DFT results

| crystal | space group | system | functional | remark | result |
|---|---|---|---|---|---|
| SnZnSe$_2$ | Pmmn, orthorhombic | neutral Se-site vacancy (4-fold site), 32 atoms/cell | r²SCAN | - | avg. 1NN radial relaxation around the defect (+ outward, − inward) -0.226 Å; maximum host-atom displacement 0.251 Å |
| LaCoN$_3$ | C2/m, monoclinic | neutral N-site vacancy (site 1 of 3), 30 atoms/cell | r²SCAN | - | avg. 1NN radial relaxation around the defect (+ outward, − inward) 0.091 Å; maximum host-atom displacement 0.283 Å |
| NaBaTa$_2$O$_6$ | Cmmm, orthorhombic | neutral Ta-site vacancy, 30 atoms/cell | r²SCAN | - | avg. 1NN radial relaxation around the defect (+ outward, − inward) 0.157 Å; maximum host-atom displacement 0.743 Å |
| Ta$_2$NbW$_3$ | Cmmm, orthorhombic | neutral Nb antisite on the W site (next to 2 Nb and 6 Ta), 36 atoms/cell | r²SCAN | - | avg. 1NN radial relaxation around the defect (+ outward, − inward) 0.022 Å; maximum host-atom displacement 0.026 Å |
| Ru$_5$CoAl$_6$ | P4/mmm, tetragonal | neutral Al-site vacancy (14-fold site), 24 atoms/cell | r²SCAN | - | avg. 1NN radial relaxation around the defect (+ outward, − inward) -0.030 Å; maximum host-atom displacement 0.106 Å |
| Zr$_2$TiAl$_3$ | P6$_3$/mmc, hexagonal | neutral Ti-site vacancy, 36 atoms/cell | r²SCAN | doubtful: a label or description may not fit the structure that was computed | avg. 1NN radial relaxation around the defect (+ outward, − inward) -0.096 Å |
| In$_2$Ga$_2$P$_3$As | Pm, monoclinic | neutral Ga antisite on the P site (site 3 of 6), 32 atoms/cell | r²SCAN | - | avg. 1NN radial relaxation around the defect (+ outward, − inward) 0.066 Å; maximum host-atom displacement 0.110 Å |
| CdHg$_5$Se$_2$Te$_4$ | Cm, monoclinic | neutral Te-site vacancy (site 1 of 4), 36 atoms/cell | GGA-PBEsol | - | avg. 1NN radial relaxation around the defect (+ outward, − inward) -0.136 Å; maximum host-atom displacement 0.920 Å |
| hexagonal rhodium monoboride | - | neutral Rh-site vacancy, 32 atoms/cell | r²SCAN | - | avg. 1NN radial relaxation around the defect (+ outward, − inward) 0.029 Å; maximum host-atom displacement 0.071 Å |
| Pt$_3$Cu | Cmmm, orthorhombic | neutral Cu-site vacancy, 32 atoms/cell | r²SCAN | - | avg. 1NN radial relaxation around the defect (+ outward, − inward) -0.021 Å; maximum host-atom displacement 0.027 Å |
| TiPd$_6$Ni | P4/mmm, tetragonal | neutral Ni-site vacancy, 32 atoms/cell | GGA-PBEsol | doubtful | avg. 1NN radial relaxation around the defect (+ outward, − inward) 0.001 Å; maximum host-atom displacement 0.037 Å |
| ordered Sn$_{0.0625}$Ge$_{0.1875}$Si$_{0.75}$ | P1, triclinic | neutral Si-site vacancy (site 2 of 12), 48 atoms/cell | GGA-PBEsol | - | avg. 1NN radial relaxation around the defect (+ outward, − inward) -0.480 Å; maximum host-atom displacement 1.247 Å |
| InGa6AlN8 | F-43m | neutral Ga vacancy, 32-atom cell | GGA-PBEsol | - | avg. 1NN radial relaxation around the defect (+ outward, − inward) 0.209 Å; maximum host-atom displacement 0.298 Å |
| ordered AlP$_{0.5}$As$_{0.5}$ | C2/m, monoclinic | neutral P-site vacancy, 32 atoms/cell | r²SCAN | - | avg. 1NN radial relaxation around the defect (+ outward, − inward) 0.134 Å; maximum host-atom displacement 0.163 Å |
| Cs$_4$ZnAs$_2$ | R$\bar{3}$m, rhombohedral | neutral Zn-site vacancy, 28 atoms/cell | r²SCAN | - | avg. 1NN radial relaxation around the defect (+ outward, − inward) -0.991 Å; maximum host-atom displacement 0.991 Å |
| Nb$_6$NiCu | I4/mmm, tetragonal | neutral Nb-site vacancy (next to 2 Cu, 10 Nb and 2 Ni), 32 atoms/cell | r²SCAN | - | avg. 1NN radial relaxation around the defect (+ outward, − inward) 0.021 Å; maximum host-atom displacement 0.229 Å |
| FeCu$_4$S$_4$ | I$\bar{4}$2m, tetragonal | neutral Fe-site vacancy, 36 atoms/cell | GGA-PBEsol | - | avg. 1NN radial relaxation around the defect (+ outward, − inward) 0.015 Å; maximum host-atom displacement 0.111 Å |
| InAl$_8$ | I4/mmm, tetragonal | neutral In antisite on the Al site (next to 10 Al and 2 In), 27 atoms/cell | r²SCAN | - | avg. 1NN radial relaxation around the defect (+ outward, − inward) 0.048 Å; maximum host-atom displacement 0.062 Å |
| Nb$_3$MoS$_7$Se | R3m, rhombohedral | neutral S-site vacancy (site 7 of 7), 36 atoms/cell | r²SCAN+rVV10 | - | avg. 1NN radial relaxation around the defect (+ outward, − inward) 0.192 Å; maximum host-atom displacement 0.527 Å |
| ordered GaTe$_{0.5}$S$_{0.5}$ | Cm, monoclinic | neutral Ga antisite on the S site (site 3 of 3), 36 atoms/cell | r²SCAN+D3(BJ) | - | avg. 1NN radial relaxation around the defect (+ outward, − inward) 0.021 Å; maximum host-atom displacement 0.301 Å |
| SrCaNI | P$\bar{6}$m2, hexagonal | neutral Sr-site vacancy, 32 atoms/cell | r²SCAN | - | avg. 1NN radial relaxation around the defect (+ outward, − inward) 0.208 Å; maximum host-atom displacement 0.214 Å |
| TiNbAlN | P-6m2 | neutral Nb-on-Al antisite (next to 6 Al and 6 Ti), 32-atom cell | r²SCAN | doubtful: the cell, or its vacuum, may be too small for this result | avg. 1NN radial relaxation around the defect (+ outward, − inward) 0.021 Å |
| Ba2MgO6U | No. 225 | neutral Mg(U), supercell size: 40 atoms | GGA-PBEsol | - | avg. 1NN radial relaxation around the defect (+ outward, − inward) 0.011 Å; maximum host-atom displacement 0.153 Å |
| ordered W$_{0.25}$Mo$_{0.75}$ | Pm$\bar{3}$n, cubic | neutral Mo antisite on the W site, 32 atoms/cell | r²SCAN | - | avg. 1NN radial relaxation around the defect (+ outward, − inward) 0.001 Å; maximum host-atom displacement 0.002 Å |